First-principles data

When the (0001) surface of Li3As (P63/mmc) (7.8 Å film) is calculated with rev-vdW-DF2, the ionization potential (IP) is 3.14 eV.
When the (11-20) face of FrZnAs (francium zinc arsenide) (P-6m2) (8.5 Å film) is calculated with r²SCAN+SOC, the ionization potential (IP) is 3.20 eV.
We ran r²SCAN on the (100) surface of SrCaCr2O8 (I-4m2) (3.7 Å film) and found that its ionization potential (IP) is 7.41 eV.
When the (11-20) surface of Hg2Zn3Te5 (R3m) (8.8 Å film) is calculated with HSE06, the ionization potential (IP) is 5.58 eV.
We ran HSE06 on the (100) surface of SrBe2PAs (I4mm) (3.7 Å film) (remark: doubtful: the cells may differ in a second way, such as a distortion that only some of them made, so their differences needn't come from the stated change) and found that its ionization potential (IP) is 4.93 eV.
We ran GGA-PBEsol on BeGeN2 (010) (Pna21) (14.8 Å film) and found that its ionization potential (IP) is 6.10 eV.
When the (11-20) face of KCaBiI6 (potassium calcium bismuth iodide) (P312) (15.8 Å film) is calculated with HSE12s, the ionization potential (IP) is 6.90 eV.
We ran r²SCAN on the (100) surface of BiInO3 (Pna21) (8.9 Å film) and found that its ionization potential (IP) is 6.23 eV.
When the (100) face of LaCuS2 (lanthanum copper sulfide) (Pnma) (7.2 Å film) is calculated with GGA-PBEsol, the ionization potential (IP) is 4.90 eV.
When Rb2CuCl2Br2 (110) (Cmce) (9.8 Å film) is calculated with GGA-PBEsol, the ionization potential (IP) is 5.51 eV.
We ran HSE03 on the (110) face of Ca3SnSe4 (calcium tin selenide) (P4/mmm) (8.8 Å film) and found that its ionization potential (IP) is 4.14 eV.
When a 2D sheet of NbS2H (R3m) (4 layers) is calculated with mTASK (remark: doubtful), the ionization potential (IP) is 6.53 eV.